Simulation summary

| formula | symmetry | system | method | remark | result |
|---|---|---|---|---|---|
| tetragonal YVAl<sub>6</sub> | I4mm, tetragonal | - | PET-OMat-S (machine-learned potential) | without LO-TO splitting | highest phonon wavenumber at q = 0 (without LO–TO splitting) 331 cm⁻¹ |
| monoclinic Pb<sub>3</sub>Sn<sub>2</sub>Se<sub>3</sub>S<sub>2</sub> | Cm, monoclinic | - | PET-OMat-S (machine-learned potential) | - | formation enthalpy -0.50 eV per atom |
| tetragonal W<sub>2</sub>B (ditungsten boride) | I4/mcm, tetragonal | Ti atom occupying a W lattice site (TiW), 1 in 16 | DFT (PBEsol) | - | lattice parameter a 5.540 Å; c 4.745 Å; mean dopant–neighbour distance over the 15 closest atoms 2.748 Å; lattice volume change on a per-atom basis -0.210 % |
| cubic Al<sub>3</sub>InN<sub>4</sub> | Pm-3m, cubic | neutral Al monovacancy (VAl), 32-atom cell, from the pure elements | DFT (PBE) | - | defect formation enthalpy ΔH<sub>f</sub> 4.95 eV |
| orthorhombic PtPdSi<sub>2</sub> | Pmc2<sub>1</sub>, orthorhombic | - | DFT (PBE) | - | lattice parameter a 3.551 Å; unit cell dimension b 6.081 Å; c 5.639 Å; crystal density 9.757 g cm⁻³; mean nearest-neighbour distance 2.447 Å; shortest interatomic distance 2.428 Å |
| monoclinic KLiNb<sub>2</sub>O<sub>6</sub> | C2, monoclinic | - | hybrid DFT (HSE06) | - | calculated E<sub>gap</sub> 5.13 eV |
| BaSrCl4 | P4/mmm | (101) surface, 8.2 Å film | PBEsol+D3 | - | calculated E<sub>gap</sub> 5.64 eV |
| TaNbMoWSe8 | Pmm2 | - | optB88-vdW | - | calculated E<sub>gap</sub> 0.00 eV |